Simulation summary

In4O3Te3 (space group Cm) by DFT (r2SCAN) -> calculated E_g^dir 0.545 eV